First-principles data

At the DFT (PBE) level, B2NP (space group R3m) (remark: doubtful: the result may have an error that comes from the set-up or the analysis) shows a mean first-shell distance at the B site of 1.762 Å.

At the DFT (PBE) level, B4Al4NP7 (space group Cm) (remark: doubtful: the result may have an error that comes from the set-up or the analysis) shows a mean first-shell distance at the B site of 1.993 Å.